DFT results

Crystal; System; Theory; Remark; Estimated outward translational energy of the desorbed F atom after a recoil of 6.694 eV [eV]; Estimated outward translational energy of the desorbed F atom after a recoil of 7.335 eV [eV]
bare buckled-dimer Ge(100)-p(2×2) + F (15.6 nm⁻²); recoil ejection of F from the surface, primary knock-on atom F in the topmost position, 1 F–Ge bond to the slab, directed along the normal toward vacuum, 1.28 nm² cell, 0 K; r2SCAN molecular dynamics; not checked against measurements; 0.56; 1.44